Computed values

At the DD-r2SCAN level, Sn at the Y position in cubic yttrium oxide in Ia3̄ (on the Y site with 6 O neighbours at a mean 2.28 Å, net spin 0 μB at charge +1 and 1 μB at charge 0) (remark: one charge is never the lowest (negative U); from an extrapolated curve; such values missed their lab check) shows a lattice relaxation energy in charge state 0, starting from the relaxed structure of charge state +1 of 1.16 eV and a Huang–Rhys factor S for relaxation in charge state 0 from the geometry of charge state +1 of 27.

According to PBE0-D3(BJ)//ωB97X-D3(BJ), IrH₃F₃ + H₂ → IrH₄F₂ + HF (gas-phase protonolysis) (remark: the same calculation in ωB97M-V missed its lab check on transition metals' reaction enthalpies; a species has a lower, rearranged form; strong spin-orbit coupling is left out; a species is a high-lying quartet, not what would really form) has a heat of reaction ΔH at 298 K of -23.5 kJ/mol.

At the r2SCAN ΔSCF on r2SCAN+rVV10 geometries level, a Cl atom (in Cl3Si; bonded to Si, and to Mg of the surface; Cl-Si 2.07 Å, Cl-surface Mg 2.68 Å) of the adsorbed product of the step Si2Cl6 → SiCl3* + SiCl3* (SiCl3 = trichlorosilyl) on clean MgO(100) (coverage 0.71 per nm²) (remark: not checked against measurements; the product may have lower forms) shows a Cl 2p3/2 binding energy minus that of Cl bonded to Si in gaseous Si₂Cl₆ of -1.49 eV, an initial-state component of the Cl 2p3/2 binding energy shift with respect to Cl bound to Si in gaseous Si₂Cl₆ of -0.69 eV and a screening contribution to the Cl 2p3/2 binding energy shift with respect to Cl bound to Si in gaseous Si₂Cl₆ of -0.80 eV.

At the LAK level, Cl in place of O in the a-ZrO₂ stack between TiN(001) electrodes, with an added 5.2 O/nm² (2.1 Å from the electrode's outer plane at interface 1, at a site bonded to 1 Ti + 2 Zr, 8.6×10¹³ per cm²) (remark: one site in one model; includes a wider rearrangement of the stack; another form of the defect shifts it differently; only its sign was checked against measurements) shows a change in electron barrier height, ΔΦB,n (positive = higher EWF) of -0.34 eV.